Simulation summary

Within r²SCAN, monoclinic hafnium tantalum antimonide (Hf3TaSb) (space group C2/m, No. 12) is found to have a Sb quadrupolar coupling constant CQ (absolute value) of 139 MHz and a Sb NQR frequency ν_NQR (highest line) of 41.6 MHz.
tetragonal intermetallic Ba2MgAu7 (space group P-4m2, No. 115) was studied in r²SCAN, where its colour parameter L* equals 78, its a* equals -2, its CIE 1976 b* coordinate equals 13 and its C* equals 14.
Within r²SCAN, Sc5Rh6In (space group Cmmm) is found to have a colour parameter L* of 73, an a* of 4, a CIE 1976 b* coordinate of 16 and a C* of 17.
Within r²SCAN+rVV10, trigonal cesium lithium zirconium chloride (CsLiZrCl6) (space group P-31c, No. 163) is found to have a Zr–Cl nearest-neighbor distance of 2.48 Å, a Li–Cl nearest-neighbor distance of 2.55 Å and a Cs–Cl nearest-neighbor distance of 3.42 Å.